First-principles data

formula; symmetry; case; functional; remark; result; measured
Ga5InP4Sb2; Pmm2; -; GW (G₀W₀@r2SCAN); -; calculated minimum direct band gap 1.141 eV; -
W2Cu; P63/mmc; -; LDA; -; DOS near E_F (about ±0.2 eV) 0.592 states/eV per atom; -
ordered Hg0.6Zn0.4Se; Cm; ε = +3% along [100], all other strain components zero; r²SCAN; -; "average distance from each atom to its closest neighbor 2.548 Å; shortest Hg–neighbor distance in the first coordination shell 2.688 Å; longest Hg bond length in the first coordination shell 2.711 Å"; -
Y2AgCd; P4/mmm; biaxial ε_∥ = +3.6%, (001) plane; HSE06; -; calculated E_gap 0.0 eV; -
CsOsF6; R-3m; -; PBEsol; -; volume 18 Å3/atom; -
L10 martensite FeNi2Ga; -; -; v2-sregTM; -; magnetization M 0.8 μ_B/atom; FeNi2Ga (orthorhombic martensite): saturation moment per atom = 0.792 μB (5 K)
CsRbHgTe; F-43m; -; HSE06; -; "cell length a 8.906 Å; density ρ 5.140 g/cc; average distance from each atom to its closest neighbor 3.856 Å"; -
SnIn2GeP4; Fmm2; -; mBEEF; -; DOS near E_F (about ±0.2 eV) 0.094 states/eV per atom; -
TiNb2Si3Ge3; C2; -; PBEsol; -; volume 15 Å3/atom; -
La3Pd4Si4; Immm; -; optB88-vdW; -; DOS near E_F (about ±0.4 eV) 0.666 states/eV per atom; -
RhNi2Cu2Al5; P4mm; -1% biaxial strain in the (001) plane; HSE06; -; DOS near E_F (about ±0.2 eV) 0.216 states/eV per atom; -
C4H12Br6O4Ta2; P-1; under 1.5 GPa pressure; r2SCAN+D3(BJ); doubtful: the k-points may have missed a band edge, or a crossing of bands; conduction-band effective mass 4.65 m_0; -
LaPtPd2Ga2; Cmmm; -; mBEEF; -; DOS near E_F (about ±0.2 eV) 0.447 states/eV per atom; -
Ba2BiVN4; P4mm; -; rev-vdW-DF2; -; volume 18 Å3/atom; -
V6Cr2Mo3In; Immm; -; CHGNet 0.3.0 (machine-learned potential); -; volume 14 Å3/atom; -
LaZnGe; P63/mmc; -; PBEsol; -; lowest optical phonon frequency at Γ (imaginary shown as negative) 68.58 cm-1; -
Cs2ScAgH6; Fm-3m; -; r2SCAN+rVV10; doubtful; direction-averaged hole mass m_h (harmonic mean) 1.172 m_0; -
V2Cr3; I4/mmm; -3% biaxial strain in the (001) plane; r2SCAN-L; -; "DOS near E_F (about ±0.2 eV) 0.658 states/eV per atom; strain-induced change in total energy 34.71 meV/atom; average in-plane stress (tensile positive) -15.69 GPa"; -
GeSe2; Fdd2; biaxial ε_∥ = -1.2%, (100) plane; r²SCAN; -; "longest Se bond length in the first coordination shell 2.377 Å; out-of-plane strain ε_⊥ for the (100) orientation 0.769 %"; -
ZrW2TaSi4; C2/m; -; r²SCAN; -; DOS near E_F (about ±0.2 eV) 0.551 states/eV per atom; -
RbCrSe2; R-3m; +−+− spin arrangement; HSE06; doubtful: the k-mesh, or the interpolation on it, may be too coarse; relative energy (ferromagnetic start = 0) 64.10 meV per Cr atom; -
CuAl2-type FeGe2; -; -; PBEsol; -; magnetization M 0.4 μ_B/atom; -
pyrite-type PtP2; Pa-3; -; r²SCAN; -; bulk modulus B 193 GPa; -
Sc3InSe3S3; R3; -; HSE06; -; calculated minimum direct band gap 2.561 eV; -
ZrAu2Al; P63/mmc; biaxial ε_∥ = -1.6%, (0001) plane; PBEsol; -; "DOS near E_F (about ±0.2 eV) 0.538 states/eV per atom; strain-induced change in total energy 7.960 meV/atom; average in-plane stress (tensile positive) -4.340 GPa"; -
LiTePSe; R3m; -; LDA; -; calculated minimum direct band gap 0.233 eV; -
Ba4AsO6; R-3c; -; PBEsol; -; bulk modulus B 78 GPa; -
HfSi; F-43m; -; rSCAN; doubtful: it includes the strain energy of another functional's geometry; ΔH_f 0.4 eV atom⁻¹; HfSi (Pnma): formation enthalpy = -34 kcal/mol (298 K, listed as formation energy)
CoCu5; P2/m; -; PBEsol; without LO-TO splitting; ω_max(Γ) 271 cm-1; -
Cd3ZnS4; P-43m; -; LDA; -; direction-averaged hole mass m_h (harmonic mean) 0.277 m_0; -
ordered MoSe1.5Te0.25S0.25; P1; -; r2SCAN+D3(BJ)-ATM; doubtful: it includes the strain energy of another functional's geometry; ΔH_f -0.6 eV atom⁻¹; -
NbNO2F6; C2/m; at 1.5 GPa; rev-vdW-DF2; -; calculated E_gap 3.6 eV; -